Simulation summary

compound	functional	remark	activation barrier from the adsorbed reactant [eV]	energy of the transition state relative to the gas-phase reactant [eV]
cyclo[CH2CH2CH2CH2CH2CH2CH2CH2]* → cyclo[CH2CH2CH2CH2CH2CH2CH2CH]* + H* on Ru(0001)	r2SCAN+rVV10//rev-vdW-DF2	the same calculation in rev-vdW-DF2 missed its lab check	0.75	-0.37
Al(CH3)2Br* fragmentation step giving Al(CH3)Br* + CH3* on an Mo(111) slab	r2SCAN+rVV10//rev-vdW-DF2	the same calculation in rev-vdW-DF2 missed its lab check	0.50	-3.36